We ran HSE06, with r²SCAN's spin-orbit correction on Sr₃W₂O₉ (space group C2/c, monoclinic) and found that its computed band gap in the photodiode is 4.25 eV.